First-principles data

| Compound | Case | Method | Remark | Result |
|---|---|---|---|---|
| aqueous cleavage of the Si-Si bond of SiH2-SiH2 in the ring SiH2(SiH2)4 (a cluster model of amorphous silicon) by water | 3 further explicit waters, in pure water, direct path with no adduct | DLPNO-CCSD(T)/CBS//B3LYP-D4 plus ωB97M-V/SMD solvation | this method missed its lab check; the change with temperature is unreliable | log10 of the Eyring rate constant per bond (s⁻¹) in pure water at 80 °C -8.6; log10 of the Eyring rate constant per bond (s⁻¹) in pure water at 160 °C -6.3 |
| aqueous cleavage of the Ti-N bond of Ti(OOH)(OH)2-NHTi(OH)3 (a cluster model of titanium nitride in peroxide) by H2O2 (keeping its O-O bond) | 3 further explicit waters, etchant at 1 mol/L, a path on which the metal first binds the new group | PBE0-D3(BJ)/SMD//B3LYP-D4 | this method missed its lab check; the change with temperature is unreliable; the vibrations don't confirm a saddle; the metal has fewer neighbors than in many solids, so may react far more easily than its film; the metal may hold too few waters; ωB97M-V's barriers on metals are below measured ones; forms with a further bridge, which can be much lower, were left out | log10 of the per-bond transition state theory rate in s⁻¹ at 80 °C in 1 M etchant 5.4 |
| Si-Si scission by F⁻(aq) (Si model cluster: SiH(SiH<sub>3</sub>)<sub>2</sub>-SiH<sub>3</sub>) | 2 further explicit waters, etchant at 1 mol/L, associative path | DLPNO-CCSD(T)/CBS//B3LYP-D4 plus ωB97M-V/SMD solvation | this method missed its lab check; the change with temperature is unreliable | log10 of the per-bond transition state theory rate in s⁻¹ at 80 °C in 1 M etchant -4.4 |
| aqueous InCl<sub>2</sub>(H<sub>2</sub>O)-OIn(OH)<sub>2</sub>(H<sub>2</sub>O) + F⁻ reaction (In–O cleavage, In<sub>2</sub>O<sub>3</sub> cluster model) | 3 further explicit waters, etchant at 1 mol/L, a path on which the metal first binds the new group | LC-ωPBE-D3(BJ)/SMD//B3LYP-D4 | this method missed its lab check; the change with temperature is unreliable; the metal has fewer neighbors than in many solids, so may react far more easily than its film; the metal may hold too few waters; ωB97M-V's barriers on metals are below measured ones; forms with a further bridge, which can be much lower, were left out | log10 of the per-bond transition state theory rate in s⁻¹ at 80 °C in 1 M etchant 6.8 |